Computed values

RuCoCu2Al6 (P3m1)
functional: PET-OMat-S (machine-learned potential)
remark: without LO-TO splitting
highest-frequency Γ mode without LO–TO splitting: 379 cm⁻¹

TiPt2Al (P4/mmm)
functional: PET-OMat-S (machine-learned potential)
remark: without LO-TO splitting
highest-frequency Γ mode without LO–TO splitting: 326 cm⁻¹

Nb2Co3 (I4/mmm)
functional: PET-OMat-S (machine-learned potential)
remark: without LO-TO splitting
highest-frequency Γ mode without LO–TO splitting: 227 cm⁻¹

SrCuSn2Ge (I4mm)
functional: PET-OMat-S (machine-learned potential)
remark: without LO-TO splitting
highest-frequency Γ mode without LO–TO splitting: 204 cm⁻¹

YAgAl (P-6m2)
functional: GGA-PBEsol
remark: without LO-TO splitting
highest-frequency Γ mode without LO–TO splitting: 277 cm⁻¹

Ru3RhNiAl5 (P4mm)
functional: GGA-PBEsol
remark: without LO-TO splitting
highest-frequency Γ mode without LO–TO splitting: 378 cm⁻¹

NbZn2Tl (P4/mmm)
functional: PET-MAD-S 1.6 (machine-learned potential)
remark: without LO-TO splitting
highest-frequency Γ mode without LO–TO splitting: 208 cm⁻¹

Ti2Ag3 (Cmcm)
functional: EAM (force field)
remark: without LO-TO splitting
highest-frequency Γ mode without LO–TO splitting: 242 cm⁻¹